Calculated properties

Within HSE06, I1 Mo1 Se1 [F4̄3m] is found to have a calculated smallest direct gap of 1.88 eV.
K2NiP2 [Pnma] was studied in HSE06, where its calculated smallest direct gap equals 1.89 eV.